Computed values

At the r2SCAN+rVV10 level, the band of the bend of CH bonded to two C and Hf (the 2nd highest in wavenumber of 6 such; 2 modes per cell) at the reacting site after the step O-H* + HfCp2Me2 → O-Hf(C5H5)2Me* + CH4 on α-cristobalite SiO₂(101) surface with 4.9 single silanol groups per nm² (supercell cross-section 1.6 nm²) (remark: not checked against measurements; the product may have lower forms) shows an infrared intensity (per cell, field normal to the surface) of 0.2 km/mol.